Computed values

- Ag4SnSe5 [I4/m], (001) facet, thickness t = 8.2 Å: LDA DOS near EF (about ±0.2 eV) 0.531 states/eV per atom
- Ti2MoRh9 [P4/mmm], neutral Ti vacancy, cell size N_atoms = 48: r2SCAN average outward displacement of the defect's nearest neighbors -0.015 Å, max. displacement of host atoms 0.056 Å
- Ba2GeO2S2 [P2_1/m], (010) facet, thickness t = 6.1 Å: r2SCAN calculated direct band gap 3.847 eV
- rutile-type IrO2, substitutional Te impurity at the Ir site, 1/16 substitution: r2SCAN (remark: doubtful) substitutional energy 1.01 eV
- PuRh3 [Pm-3m], (111) facet, thickness t = 6.8 Å: SOGGA DOS near EF (about ±0.2 eV) 4.332 states/eV per atom
- Cd3HgZn6S10 [Pm]: Stillinger-Weber (force field) volume 21.7 A^3/atom
- K2AgSb [Cmcm]: SevenNet-l3i5 (machine-learned potential) bulk modulus K 16 GPa
- Pt3NiO8, neutral Pt vacancy in a sheet, 36-atom cell: AM05 valence band maximum below the vacuum level 7.22 eV
- PtNi5Al6 [Cmmm], (010) facet, thickness t = 6.2 Å: r2SCAN calculated bandgap 0.00 eV
- Cs2MgSnTe4 [I-42m], (100) facet, thickness t = 9.0 Å: PBEsol+D3(BJ) electron affinity 3.70 eV
- In2Ga5AlP8 [P3m1]: r2SCAN cell length a 3.923 Å, cell parameter along the c axis 25.97 Å
- HgIn4Sb4Te [Cm]: r2SCAN calculated bandgap 0.00 eV
- La2Ni3Si2 [C2/m], (001) facet, thickness t = 17.8 Å: HSE12 calculated bandgap 0.00 eV
- IrPTe [Pmn21], (010) surface, 19.6 Å film: r2SCAN vacuum work function 4.87 eV
- Zr3TiIn3Se8 [R-3m], neutral In vacancy, cell size N_atoms = 30: r2SCAN average outward displacement of the defect's nearest neighbors -0.017 Å, max. displacement of host atoms 0.071 Å
- SrLa5In4 [P4/mmm]: PBEsol bulk modulus K 35 GPa
- In2AlGa2P3S3 [Pmm2]: PBEsol (remark: doubtful) direction-averaged optical dielectric constant 7.895, polarization-averaged long-wavelength refractive index 2.810
- Sc7NiCl12 [R-3], neutral Sc vacancy (next to 5 Cl and 1 Ni), cell size N_atoms = 40: HSE06 calculated max. energy gap near EF 0.289 eV, calculated HOMO-LUMO energy gap ΔEHL 0.289 eV, total spin moment per cell 1 μ_B, maximum atom-resolved spin moment 0.617 μ_B
- Cd2Ge2PSb3 [C2]: PBEsol bulk modulus K 52 GPa
- Pd8SbSe2 [C2/m], (100) facet, thickness t = 20.9 Å: vdW-DF2 (remark: doubtful: it includes the strain energy of another functional's geometry) specific surface energy 0.39 J m⁻²
- Mo2RhPt [P4/mmm], neutral Pt-on-Rh antisite, 32-atom cell: r2SCAN average outward displacement of the defect's nearest neighbors 0.018 Å, max. displacement of host atoms 0.024 Å
- PtAg [P-3m1], (0001) facet, thickness t = 9.5 Å: LDA DOS near EF (about ±0.2 eV) 0.873 states/eV per atom
- MgPt4Pd4 [I4/mmm], (110) surface, 11.8 Å film: MVS DOS near EF (about ±0.2 eV) 1.164 states/eV per atom
- Cu3Au-type TaIr3, (311) facet, thickness t = 4.7 Å: LDA DOS near EF (about ±0.2 eV) 0.879 states/eV per atom
- TaPdCu4 [F-43m]: TM DOS near EF (about ±0.4 eV) 0.462 states/eV per atom
- Al6P3As2Sb [Cm]: HSE06 cell length a 13.28 Å, cell length b 4.000 Å, cell parameter along the c axis 11.31 Å
- La3Au4Sn2 [C2/m], (010) facet, thickness t = 9.4 Å: r2SCAN+SOC DOS near EF (about ±0.2 eV) 0.458 states/eV per atom
- Cs2LiMnO4 [Cmc2_1], substitutional N impurity at the O site (site 2 of 3), 1/16 substitution: r2SCAN+rVV10 total spin moment per cell 7 μ_B, maximum atom-resolved spin moment 1.529 μ_B
- TiNiAg [I4mm], (110) facet, thickness t = 8.9 Å: PBEsol specific surface energy 1.77 J m⁻²
- GaAl2N3 [I-4m2], (100) facet, thickness t = 7.8 Å: HSE06 specific surface energy 2.28 J m⁻²
- Rh2NiSn [Fm-3m], (110) facet, thickness t = 4.3 Å: HSE12 magnetic moment 0.57 μB per atom
- CrWCN [P3m1], (11-20) surface, 4.2 Å film: PBEsol+SOC vacuum work function 4.50 eV